formula  system  functional  remark  result
SiMe3(NHSiMe3) adsorbed on hydroxylated monoclinic ZrO2(-111), with 4.5 bridging OH per nm²  coverage 0.75 per nm², intact  RPBE-D3//r2SCAN+rVV10  not checked against measurements; a bond of the surface opens  binding energy to the surface (negative if bound) -1.08 eV
Al/Ni-terminated NiAl(110) with adsorbed HCHO  -  RPBE//rev-vdW-DF2  the same calculation in rev-vdW-DF2 missed its lab check  ΔE_ads (negative for stable adsorption) -0.43 eV; formation energy relative to CH₄(g), H₂O(g) and H₂(g) 1.94 eV